| crystal | symmetry | case | method | remark | result | experiment |
|---|---|---|---|---|---|---|
| NbTa2Mo | F-43m | - | HSE | - | density of states within about 0.2 eV of the Fermi level 0.924 states/eV per atom; mean Fermi velocity 6.723 10⁵ m/s | - |
| Gd2BiO2 | I4/mmm | +2% biaxial strain in the (001) plane, other dimensions held | HSE | - | density of states within about 0.2 eV of the Fermi level 0.112 states/eV per atom; spin polarisation near the Fermi level -1.71 %; largest spin moment on one atom 6.939 μB; energy relative to the unstrained cell 10.10 meV/atom; mean in-plane stress, positive in tension 3.692 GPa | - |
| AlGaScZn$_{2}$ | Imm2, No. 44 | keeping the LaZn$_{2}$GaAl lattice | PBEsol+SOC | - | density of states within about 0.2 eV of the Fermi level 0.312 states/eV per atom | - |
| N$_{3}$ScZr$_{2}$ | P$\bar{3}$m1, No. 164 | keeping the YZr$_{2}$N$_{3}$ lattice | optB86b-vdW+U | - | density of states within about 0.2 eV of the Fermi level 0.296 states/eV per atom | - |
| Hf$_{3}$Se$_{2}$ | I4/mmm, No. 139 | - | HSE06+D3(BJ) | - | density of states within about 0.2 eV of the Fermi level 0.259 states/eV per atom; shear modulus (Hill average) 75.93 GPa; Young's modulus (Hill average) 182.2 GPa; elastic constant C11 235.3 GPa; elastic constant C12 114.9 GPa; elastic constant C13 53.23 GPa | - |
| Ta2NbAsP2 | Amm2 | - | HSE12s | - | density of states within about 0.2 eV of the Fermi level 0.136 states/eV per atom | - |
| AgLaSb | I4$_{1}$md, No. 109 | - | HISS | - | density of states within about 0.2 eV of the Fermi level 0.474 states/eV per atom | - |
| Pt$_{2}$ScY | Amm2, No. 38 | - | HSE | - | density of states within about 0.2 eV of the Fermi level 0.565 states/eV per atom; mean Fermi velocity 4.961 10⁵ m/s | - |
| ordered CdS$_{0.5}$Te$_{0.5}$ | R$\bar{3}$m, No. 166 | pressure: 2 GPa | r2SCAN+rVV10 | - | density of states within about 0.2 eV of the Fermi level 0.191 states/eV per atom; mean Fermi velocity 4.884 10⁵ m/s | - |
| hexagonal FeGe | P6/mmm, No. 191 | ε$_{biax}$ = -3% in the (10$\bar{1}$0) plane | LAK | - | density of states within about 0.2 eV of the Fermi level 0.458 states/eV per atom; spin polarisation near the Fermi level 3.78 %; largest spin moment on one atom 2.426 μB | unstrained FeGe (hexagonal, P6/mmm): ordered moment = 1.67 μB (for Fe, 4.2 K) |
| SbSiTa | P4/nmm, No. 129 | - | rev-vdW-DF2 | - | density of states within about 0.2 eV of the Fermi level 0.249 states/eV per atom | - |
| AgSr$_{2}$ | I4/mmm, No. 139 | - | r²SCAN | doubtful | density of states within about 0.2 eV of the Fermi level 0.893 states/eV per atom | - |